Simulation summary

DFT (r2SCAN) gives the (100) surface of GaAl4As5 in I-4 (13.5 Å film) a conduction band minimum below the vacuum level of 4.38 eV.